DFT results

lone Co adatom on the Ru-alloyed Cu(111) surface, with Ru in 25% of top-layer sites by PBEsol (remark: the added element's arrangement is assumed) -> distance to the nearest Cu atom (at the easiest hop's saddle) 2.22 Å, height above the clean surface's outermost atom (at the easiest hop's saddle) 1.56 Å, Bader charge (at the easiest hop's saddle) 0.21 e, magnitude of its Hirshfeld spin moment (at the easiest hop's saddle) 1.98 μB